compound & space group & functional & result \\
\hline
CsV2MoO8 & P-1, triclinic & HSE06 & largest unsigned sphere-projected magnetic moment among molybdenum sites 0.46 μB \\
HgNpO2(TeO3)2 & C2/m, monoclinic & HSE06 & largest unsigned sphere-projected magnetic moment among neptunium sites 0.81 μB \\
Cu2UO2(AsO4)2 & C2/m & HSE06 & largest unsigned sphere-projected magnetic moment among copper sites 0.78 μB \\
Ca2YMoO6 & P2_1/c, monoclinic & HSE06 & largest unsigned sphere-projected magnetic moment among molybdenum sites 0.52 μB \\
Tl3Cd2MnF9 & P-3m1, trigonal & HSE06 & largest unsigned sphere-projected magnetic moment among manganese sites 4.25 μB \\
FeGeF4 & C2/c & HSE06 & largest unsigned sphere-projected magnetic moment among iron sites 3.39 μB \\
Sr2Mn(BO3)2 & C2/m, monoclinic & HSE06 & largest unsigned sphere-projected magnetic moment among manganese sites 4.26 μB \\
Na6BiF12 & P-1, triclinic & HSE06 & largest unsigned sphere-projected magnetic moment among fluorine sites 0.48 μB \\